With rVV10, we obtain for WMo3S8 (P-6m2) a volume of 19 Å³/atom.

Calculations on zinc chloride (No. 166) with rev-vdW-DF2 yield a density of 3.552 g/cm³, a mean distance to the nearest neighbour of 2.473 Å, a lattice constant a of 3.562 Å, a lattice constant c of 17.39 Å and a mean distance from the Zn site to its 4 nearest neighbours of 2.473 Å. In experiments on ZnCl2 (phase not stated), the density is 2.907 g/cm³ (298 K).

Calculations on stishovite (SiO2) (P42/mnm) with PBEsol yield a density of 4.228 g/cm³, a mean distance to the nearest neighbour of 1.768 Å, a lattice constant a of 4.194 Å, a lattice constant c of 2.683 Å and a mean distance from the Si site to its 6 nearest neighbours of 1.783 Å. As measured, SiO2 (P42/mnm) has a density of 4.28 g/cm³ (stishovite, ambient conditions) and a = 4.178 Å (stishovite, 296 K, X-ray diffraction).

With SCAN, we obtain for LuO3Y (No. 156) (-3% (0001) biaxial strain, out-of-plane dimension fixed) (remark: doubtful) a mean electron effective mass of 0.83 m_e.

With PBE, we obtain for Ti5NbN6 (P-3m1) a volume of 10 Å³/atom.

With PBE, we obtain for Co6Ge3MgSi3 (No. 187) (biaxially strained by +2.4% in the (0001) plane) a volume of 13 Å³/atom.

Calculations on As4Ga5InSb2 (No. 6) with PBE yield a volume of 27 Å³/atom.

With HSE06@PBE, we obtain for ordered HfGe0.5Si0.5O4 (No. 82) (biaxially strained by +3% in the (110) plane) a theoretical smallest direct gap of 6.128 eV.

Calculations on KNaSe (No. 216) (cell parameters taken from RbNaSe) with r2SCAN yield a mean distance to the nearest neighbour of 3.269 Å and a mean distance from the K site to its 4 nearest neighbours of 3.269 Å.

Calculations on In3GaSe3S (P3m1) with GW (G₀W₀@PBEsol) yield a theoretical smallest direct gap of 0.963 eV.

Calculations on NiPdSi4 (No. 166) with PBEsol yield a density of states within about 0.2 eV of the Fermi level of 0.339 states/eV per atom.

With SCAN, we obtain for tungsten carbide (No. 186) (remark: doubtful) a mean Fermi velocity of 3.576 10⁵ m/s.

With PBE, we obtain for CGa2S (No. 156) (biaxially strained by +3% in the (0001) plane) a lowest optical phonon at the zone centre (negative if imaginary) of 98.97 cm⁻¹.

Calculations on ordered Hf0.5Zr0.5N (No. 187) with PBE yield a density of states within about 0.4 eV of the Fermi level of 0.259 states/eV per atom.

Calculations on Bi2LaO6Ru (No. 146) with PBE yield a density of states within about 0.2 eV of the Fermi level of 0.505 states/eV per atom, a spin polarisation near the Fermi level of -98.09 % and a largest spin moment on one atom of 0.768 μB.

With r2SCAN, we obtain for rock-salt rubidium fluoride (No. 225) a theoretical smallest direct gap of 6.467 eV. Experimentally, it has a band gap of 10.0 eV (approximate value).

With PBE, we obtain for Hf6GaPb (Pm-3) a formation energy of -0.1 eV/atom.

Calculations on Nb2O5 (Cmmm) with PBEsol yield a density of 4.628 g/cm³, a mean distance to the nearest neighbour of 1.924 Å, a lattice constant a of 3.817 Å, a lattice constant b of 13.00 Å, a lattice constant c of 3.845 Å and a mean distance from the Nb site to its 6 nearest neighbours of 1.983 Å. Measurements on Nb2O5 (phase not stated) find a density of 4.47 g/cm³.

With r2SCAN, we obtain for ordered TaW0.25Mo0.75N2 (No. 12) (biaxially strained by +0.75% in the (010) plane) a longest distance from Mo to its first shell of neighbours of 2.233 Å and a strain normal to the (010) plane of -0.579 %.

With PW91, we obtain for CuInO (No. 67) (P = 10 GPa) a density of states within about 0.2 eV of the Fermi level of 0.156 states/eV per atom.

With PET-OMat-S (machine-learned potential), we obtain for FeMn (No. 123) (biaxially strained by -1.5% in the (100) plane) a lowest optical phonon at the zone centre (negative if imaginary) of 194.7 cm⁻¹.

With r2SCAN, we obtain for Ti4Mo4C5 (Cm) a volume of 12 Å³/atom.

With rSCAN, we obtain for HgMgPb3Te5 (No. 160) a volume of 32 Å³/atom.

With TPSS, we obtain for Si8TaTi6Zr (No. 25) (remark: doubtful: it includes the strain energy of another functional's geometry) a formation energy of -0.5 eV/atom.

Calculations on AuCdSn2 (No. 164) (biaxially strained by +1.5% in the (10-10) plane) with PBEsol yield a volume of 25 Å³/atom.

Calculations on ordered ZnSe0.5Te0.5 (No. 47) with PET-OMat-S (machine-learned potential) yield a bulk modulus of 65 GPa.

With LDA, we obtain for In3SSe2 (No. 8) (+2% (100) biaxial strain, out-of-plane dimension fixed) (remark: doubtful: the gap is so narrow that the bands may be inverted) a hole mass (harmonic mean over directions) of 0.084 m_e.

With PBEsol, we obtain for GeBiSbTe4 (I-4m2) a lattice constant a of 6.077 Å, a lattice constant c of 12.04 Å, a density of 6.826 g/cm³ and a mean distance to the nearest neighbour of 2.984 Å.

Calculations on TaWC (P3m1) with LAK yield a formation energy of -0.3 eV/atom.

With PBE, we obtain for MgNiSe2 (No. 8) a density of states within about 0.4 eV of the Fermi level of 0.682 states/eV per atom, a spin polarisation near the Fermi level of -15.17 % and a largest spin moment on one atom of 0.640 μB.

Calculations on Se2TaZr (No. 187) with PBE yield a volume of 22 Å³/atom.

Calculations on CHfSiSn (No. 160) with rev-vdW-DF2 yield a formation energy of 0.3 eV/atom.